Calculated properties

Q: What does r2SCAN meta-GGA give for CaLaH4F (R3m)?
A: The E_form is -1.4 eV atom⁻¹.

Q: What does r2SCAN+rVV10 give for Eu2SnCl6 (I4/mmm)?
A: The average volume per atom is 27 Å³ per atom.

Q: What does r2SCAN+rVV10 give for BaPtS2 (Cmcm)?
A: The magnetization M is 0.0 μ_B/atom.

In the lab, Cu3AsS4 (Pmn21) shows a density of 4.47 g/cm³ (enargite).
Q: What does r2SCAN meta-GGA give for Cu3AsS4 (Pmn21)?
A: The volumetric mass density is 4.52 g cm⁻³, the signed distance to the hull of all other phases (positive above) is 24 meV atom⁻¹ and the E_coh per atom is 3.58 eV atom⁻¹.

Task: estimate the DFT (PBEsol) result for YScAu2Si2 (P-6m2).
Answer: resistivity ρ at 300 K 43 uOhm cm

Q: What does a calculation of effective masses (r2SCAN on PBE0's structure, without spin-orbit coupling) give for ferroelectric LN?
A: The hole effective mass in the lightest direction is 3.29 mₑ, the maximum eigenvalue of the hole effective-mass tensor is 5.29 mₑ, the hole DOS mass is 8.83 mₑ, the splitting between the top two valence bands at the VBM is 0.00 eV and the minimum splitting between the top two valence bands near the VBM is 0.00 eV.

In experiments on TiB (Pnma), the density is 4.565 g/cm³ (X-ray density) and the cohesive energy is 279 kcal/mol (298 K).
Q: What does r2SCAN meta-GGA give for CrB-type titanium monoboride?
A: The volumetric mass density is 4.60 g cm⁻³, the signed distance to the hull of all other phases (positive above) is 5 meV atom⁻¹, the E_coh per atom is 6.33 eV atom⁻¹ and the DOS at the Fermi level is 0.46 per eV per atom.

Q: What does HSE06 hybrid DFT give for SnGeI4 (P2/m)?
A: The calculated smallest direct gap is 2.38 eV and the calculated fundamental gap including spin–orbit effects is 2.19 eV.